First-principles data

At the PBEsol level, Mg$_2$Li$_2$CS (space group P4mm) (remark: doubtful) shows a hole effective mass m$_h$* harmonically averaged over directions of 1.589 m_0.
According to PBEsol, HfSn3S8 (space group R-3m) has a hole effective mass m$_h$* harmonically averaged over directions of 0.881 m_0.
At the PBE level, LuRbPI (space group R3m) (pressure: 4 GPa) (remark: doubtful) shows a hole effective mass m$_h$* harmonically averaged over directions of 0.850 m_0.
According to PBE, Al$_2$B$_3$N$_3$P$_2$ (space group Cm) (pressure: 5 GPa) has a hole effective mass m$_h$* harmonically averaged over directions of 0.440 m_0.
According to PBEsol, Al$_2$Ga$_2$ScN$_5$ (space group R3m) (pressure: 2.5 GPa) has a hole effective mass m$_h$* harmonically averaged over directions of 0.689 m_0.
According to r²SCAN, niobia (space group Pbam) (uniaxially strained by +1% along [010]) (remark: doubtful) has a hole effective mass m$_h$* harmonically averaged over directions of 3.828 m_0.
At the PBE level, ZnCdS$_2$ (space group P3m1) (ε$_{biax}$ = -1.2% in the (10$\bar{1}$0) plane) shows a hole effective mass m$_h$* harmonically averaged over directions of 0.490 m_0, an E$_{strain}$ of 2.356 meV per atom and an average in-plane stress (tensile positive) of -1.218 GPa.
According to PBEsol, ScLaCaO$_4$ (space group I4mm) (remark: doubtful) has a hole effective mass m$_h$* harmonically averaged over directions of 1.335 m_0.